Calculated properties

RuAl (Pm3̄m), bromine in an interstitial position, in equilibrium with Br₂ at 1 bar, compound phases excluded | PBEsol on rescaled r2SCAN geometries (remark: not checked against measurements; the small cell strains the interstitial, raising its energy) | log10 of the solubility in Br atoms per host atom (100 °C): -94.3 | log10 of the solubility in Br atoms per host atom (400 °C): -54.5 | log10 of the solubility in Br atoms per host atom (800 °C): -36.0